First-principles data

Q: What does r2SCAN-D4//ωB97X-D3(BJ) give for the gas-phase dissociative electron attachment e⁻ + RhCp(PF3) → RhCp⁻ + PF3 (remark: not checked against measurements; a ground state's spin is unsure)?
A: The thermodynamic energy threshold E_thr at 0 K is 1.39 eV.

Task: estimate the PBE0-D3(BJ)//ωB97X-D3(BJ) result for the gas-phase dissociative electron attachment e⁻ + HMe-amd → CH3NHCNCH3⁻ + CH3 (parent molecule: N,N'-dimethylacetamidine) (remark: not checked against measurements).
Answer: thermodynamic energy threshold E_thr at 0 K 3.03 eV

Q: What does PBE0-D3(BJ)//ωB97X-D3(BJ) give for the gas-phase dissociative ionization e⁻ + GaMe(nPr) → Ga(nPr)⁺ + CH3 + 2 e⁻ (remark: not checked against measurements)?
A: The thermodynamic energy threshold E_thr at 0 K is 8.65 eV.

Task: estimate the ωB97M-V//ωB97X-D3(BJ) result for the dissociative attachment process e + SnH2(NH2) → H⁻ + SnH(NH2) in the gas phase (remark: not checked against measurements).
Answer: thermodynamic energy threshold E_thr at 0 K 0.73 eV

Task: estimate the B2GP-PLYP-D3(BJ)//ωB97X-D3(BJ) result for the gas-phase dissociative ionization e⁻ + WO(OH)2 → W(OH)2 + O⁺ + 2 e⁻ (remark: not checked against measurements; a ground state's spin is unsure).
Answer: thermodynamic energy threshold E_thr at 0 K 21.36 eV

Q: What does PBE0-D3(BJ)//ωB97X-D3(BJ) give for the gas-phase dissociative ionization e⁻ + BH2(NHMe) → BH(NHMe) + H⁺ + 2 e⁻ (remark: not checked against measurements)?
A: The thermodynamic energy threshold E_thr at 0 K is 17.97 eV.

Q: What does B2GP-PLYP-D3(BJ)//ωB97X-D3(BJ) give for the gas-phase dissociative ionization e⁻ + GeCl(OH)3 → GeCl(OH)2⁺ + OH + 2 e⁻ (remark: not checked against measurements)?
A: The thermodynamic energy threshold E_thr at 0 K is 12.29 eV.

Task: estimate the PBE0-D3(BJ)//ωB97X-D3(BJ) result for the gas-phase dissociative electron attachment e⁻ + Et2O → CH3CHOCH2CH3⁻ + H (parent molecule: diethyl ether) (remark: not checked against measurements).
Answer: thermodynamic energy threshold E_thr at 0 K 4.20 eV

Q: What does B2GP-PLYP-D3(BJ)//ωB97X-D3(BJ) give for the gas-phase dissociative electron attachment e⁻ + SiCpF2 → SiF2⁻ + Cp (remark: not checked against measurements)?
A: The thermodynamic energy threshold E_thr at 0 K is 0.83 eV.

Q: What does CCSD(T)//ωB97X-D3(BJ) give for the gas-phase dissociative ionization e⁻ + SiF3(NH3) → SiF2(NH3)⁺ + F + 2 e⁻ (remark: not checked against measurements)?
A: The thermodynamic energy threshold E_thr at 0 K is 12.29 eV.

Task: estimate the ωB97M-V//ωB97X-D3(BJ) result for the gas-phase dissociative ionization e⁻ + Ir(MeCp)(C2H4)2 → Ir(MeCp)(C2H4)⁺ + C2H4 + 2 e⁻ (remark: not checked against measurements).
Answer: thermodynamic energy threshold E_thr at 0 K 8.75 eV

Q: What does PBE0-D3(BJ)//ωB97X-D3(BJ) give for ion-pair production in the gas phase (e + GeBrI2 → GeBrI⁺ + I⁻ + e) (remark: not checked against measurements)?
A: The thermodynamic energy threshold E_thr at 0 K is 7.33 eV.